{"compound": "monoclinic In₄Cu₂Au (100) surface", "space_group": "C2/m, #12", "system": "7.1-Å-thick slab", "method": "DFT-r2SCAN", "calculated energy gap [eV]": 0.0}